Computed values

When S on O's site in monoclinic ZrO2 (space group P21/c) (charge +3, spin 1/2, on the O site with 3 Zr at a mean 2.09 Å, about C1 symmetry, nucleus: Zr with 6 O at 2.03 to 2.30 Å and 1 S at 2.98 Å, 2.98 Å from the atom with the most spin) is calculated with DD-PBE0 on HSE06 geometries (remark: this charge is never the stable one; the isotropic part is numerically unsure by about 3 MHz; the isotropic part lacks core polarization), the isotropic ⁹¹Zr hyperfine coupling a is -0.51 MHz.